DFT results

Task: estimate the transition-state theory on PBEsol with r2SCAN+rVV10's prefactor result for a Mn adatom on Al(100) (remark: the same calculation in r2SCAN+rVV10 missed its lab check on barriers; the prefactor is assumed, and may be tenfold off).
Answer: rate per path of exchange with a surface atom (25 °C) 1.3e+11 s⁻¹ and rate per path of exchange with a surface atom (100 °C) 2.8e+11 s⁻¹

Q: What does transition-state theory on PBEsol give for a Co adatom on Ir(110) (remark: the same calculation in r2SCAN+rVV10 missed its lab check on barriers; the prefactor is assumed, and may be tenfold off)?
A: The rate per path of exchange with a surface atom (25 °C) is 3.1e-09 s⁻¹, the rate per path of exchange with a surface atom (100 °C) is 4.8e-05 s⁻¹, the rate per path of exchange with a surface atom (250 °C) is 2.8 s⁻¹ and the rate per path of exchange with a surface atom (400 °C) is 1200 s⁻¹.

Q: What does transition-state theory on PBEsol with r2SCAN+rVV10's prefactor give for a single Ni adatom on Cu(100) under 3% of biaxial compression (remark: not checked against measurements; the prefactor is assumed, and may be tenfold off)?
A: The rate per path of exchange with a surface atom (25 °C) is 6.3e-06 s⁻¹, the rate per path of exchange with a surface atom (100 °C) is 0.023 s⁻¹, the rate per path of exchange with a surface atom (250 °C) is 260 s⁻¹ and the rate per path of exchange with a surface atom (400 °C) is 47000 s⁻¹.

Task: estimate the transition-state theory on PBEsol with r2SCAN+rVV10's prefactor result for a Ga adatom on Au(111) (remark: the same calculation in r2SCAN+rVV10 missed its lab check on barriers; the prefactor is assumed, and may be tenfold off).
Answer: rate per path of exchange with a surface atom (25 °C) 2600 s⁻¹, rate per path of exchange with a surface atom (100 °C) 150000 s⁻¹, rate per path of exchange with a surface atom (250 °C) 1.6e+07 s⁻¹ and rate per path of exchange with a surface atom (400 °C) 2.1e+08 s⁻¹

Q: What does transition-state theory on PBEsol with r2SCAN+rVV10's prefactor give for a V adatom on Rh(100) (remark: the same calculation in r2SCAN+rVV10 missed its lab check on barriers; the prefactor is assumed, and may be tenfold off)?
A: The rate per path of exchange with a surface atom (25 °C) is 0.00015 s⁻¹, the rate per path of exchange with a surface atom (100 °C) is 0.31 s⁻¹, the rate per path of exchange with a surface atom (250 °C) is 1900 s⁻¹ and the rate per path of exchange with a surface atom (400 °C) is 230000 s⁻¹.